First-principles data

formula & system & theory & remark & result \\
\hline
clean (0001) surface of ruthenium & reaction [C8H10N]* + Hf(NMe2)4 → NMe2* + [C8H10N]Hf(NMe2)3* (Hf(NMe2)4 = tetrakis(dimethylamido)hafnium) at a full inhibitor layer of N,N-dimethylaniline (bound by PhNMe2 → C8H10N* + ½ H2; 1.9 per nm²), 1.57 nm² cell & optB88-vdW//r2SCAN+rVV10 & not checked against measurements; a structure isn't fully relaxed; from a constrained structure, not a true saddle & ETS relative to the separated reactants 3.44 eV; activation barrier from the adsorbed state 4.50 eV \\
OSG network (SiCOH) of composition Si32C16O48H32 whose bridging units are 25% CH2 & reaction Si-O + H2 → Si-H + H-O of one molecule with one Si-O bond, at one 1.62 Å bond picked for a low product, with the attacked Si bonded to 4 O, and the leaving O to 2 Si at an angle of 162° to the bond & rev-vdW-DF2 on r2SCAN+rVV10 geometries & barely checked against measurements; the glass is a bond-switching model; probably about 0.2 eV too low, to judge by coupled cluster on molecules & relative TS energy ΔETS (w.r.t. the gas-phase reactant and guest-free glass) 2.24 eV; activation energy relative to the molecule's lowest-energy state next to the bond 2.32 eV \\
amorphous SiBCN containing 8 atomic percent hydrogen (modeled as Si28B24N54C8H10) & reaction Si-C + NH3 → Si-NH2 + H-C of one molecule with one Si-C bond, at one 1.93 Å bond picked for a low transition state, with the attacked Si bonded to 3 N and 1 C, and the leaving C to 2 B and 2 Si at angles of 95°, 112° and 129° to the bond & rev-vdW-DF2 on r2SCAN+rVV10 geometries & barely checked against measurements; the glass is a bond-switching model; this glass's gap and easiest reactions may be those of defects; probably about 0.2 eV too low, to judge by coupled cluster on molecules & relative TS energy ΔETS (w.r.t. the gas-phase reactant and guest-free glass) 0.65 eV; activation energy relative to the molecule's lowest-energy state next to the bond 1.34 eV \\
clean (110) surface of molybdenum & reaction MoO2Cl2 → MoO2Cl2* (between the inhibitors) at a full inhibitor layer of butanoic acid (bound by nPrCOOH → C4H7O* + O* + ½ H2; 3.9 per nm²), 1.54 nm² cell & r2SCAN+rVV10 & not checked against measurements; a lower path may exist; the inhibitors move aside, over an unknown barrier; the top may be a constrained point on the way into the layer & ETS relative to the separated reactants -0.36 eV; activation barrier from the adsorbed state 1.06 eV \\